Computed values

Within rSCAN, monoclinic Sn2SSeTe2 [C2/m] is found to have a D(E) averaged from about 0.4 eV below to about 0.4 eV above E_F of 0.259 states/eV per atom. tetragonal ordered Ge0.9Si0.1 [I-4m2] was studied in PBE, where its V/N equals 23.7 Å3/atom. tetragonal ZnGa6SiN8 [P-42m] (strained +3.6% in shear between [110] and [001]) was studied in GLLB-SC, where its directionally averaged hole effective mass (harmonic mean) equals 0.567 mₑ. GeScBiTe4 [Cccm] was studied in LDA (remark: doubtful: it includes the strain energy of another functional's geometry), where its formation energy per atom equals -0.40 eV atom⁻¹.